First-principles data

Within r²SCAN, a-Si56C26H13N5 (mass density 2.048 g cm⁻³) (remark: a learned potential made the glass) is found to have a dielectric constant κ (static) of 11.430.
amorphous 58.2HfO2–26.2La2O3–15.6Sc2O3 (mol%) was studied in r²SCAN (remark: a learned potential made the glass), where its dielectric constant κ (static) equals 22.077.
Within r²SCAN, amorphous 39.1In2O3–43.8HfO2–17.2Ga2O3 (mol%) (remark: a learned potential made the glass) is found to have a dielectric constant κ (static) of 15.412.
Within r²SCAN, amorphous 35.8La2O3–19.2Al2O3–33.3HfO2–11.7Nb2O5 (mol%) (remark: a learned potential made the glass) is found to have a dielectric constant κ (static) of 19.872.